crystal; system; functional; remark; ΔE_rxn per added molecule, 0 → 0.7 nm⁻² [eV]; ΔE_rxn per added molecule, 0.7 → 1.3 nm⁻² [eV]; ΔE_rxn per added molecule, 1.3 → 2 nm⁻² [eV]; ΔE_rxn per added molecule, 2 → 2.7 nm⁻² [eV]; ΔE_rxn per added molecule, 2.7 → 3.4 nm⁻² [eV]; ΔE_rxn per added molecule, 3.4 → 4 nm⁻² [eV]
bare copper(111); inhibitor layer of acetone (bound by acetone → C3H5O* + ½ H2), slab cell with a surface area of 1.48 nm²; r²SCAN+rVV10; this method missed its lab check on layers' densities and losses; -0.28; -0.24; -0.24; -0.20; -0.20; -0.07